B at the Cu/SiO2 coincidence phase boundary, (111) plane of Cu against the O-terminated (0001) plane of α-quartz SiO2 (solute at the most open of the Cu sites, 0.66 nm² of interface per solute, matching 4:1 surface unit cells, rotated 0°, SiO2 at 2.8% and 2.8% strain) was studied in DFT (r2SCAN) (remark: not checked against measurements; an idealized interface, with no sites tried inside the SiO2), where its segregation energy from an interstitial site in bulk Cu (negative if bound) equals -3.18 eV.
O at the coincidence interface of Cu(111) with W(110) (one solute atom per 1.11 nm², matched at 10:8 surface cells, rotated by 5.3°, W strained by -0.3% and -2.3%) was studied in DFT (r2SCAN) (remark: not checked against measurements; an idealized interface, with no sites tried inside the W), where its segregation energy from an interstitial site in bulk Cu (negative if bound) (most stable site) equals -1.50 eV.